Calculated properties

BeLi₂BrCl₃ [R-3, no. 148], temperature: 300
functional: Boltzmann equation in PET-MAD, on a structure that the potential relaxed and DFT didn't
four-phonon scattering fraction for heat-carrying phonons at 300 K (BTE, MLIP): 22 %
cutoff MFP giving half of the total lattice thermal conductivity at 300 K by the BTE with a machine-learned force field: 3.4 nm